Zn_Cu in tetragonal YCuOSe (space group P4/nmm) (1 out of 8) was studied in HSE (remark: doubtful: it includes the strain energy of another functional's geometry), where its substitution energy equals 1.62 eV. Te_Se in tetragonal CsCo2Se2 (space group I4/mmm) (1 out of 10) was studied in BEEF-vdW (remark: doubtful: it includes the strain energy of another functional's geometry), where its substitution energy equals 0.51 eV. Within PET-OMat-S (machine-learned potential), Al_Zn in tetragonal Sc4Co3Zn (space group P4/mmm) (1 out of 4) is found to have a substitution energy of -0.13 eV. Within r²SCAN+SOC, Sb substituting for Te in Cu2CdSiS2Te2 (space group C2) (1 in 8) (remark: doubtful: it includes the strain energy of another functional's geometry) is found to have a substitution energy of 1.09 eV. In_Pd in cubic Ti6PdAu (space group Pm-3) (1 out of 4) was studied in MACE-MPA-0 (machine-learned potential), where its substitution energy equals 0.97 eV. Se_Sb (site 2 of 5) in monoclinic BeSb2 (space group C2/c) (1 out of 32) was studied in SevenNet-l3i5 (machine-learned potential), where its substitution energy equals -0.76 eV. Within PET-OMat-S (machine-learned potential), Fe substituting for Ti in Ti3Sn (space group Pm-3m) (1 in 24) is found to have a substitution energy of 0.34 eV. S_As in tetragonal LiRaAgAs2 (space group I-4m2) (1 out of 10) was studied in HSE, where its substitution energy equals -0.88 eV.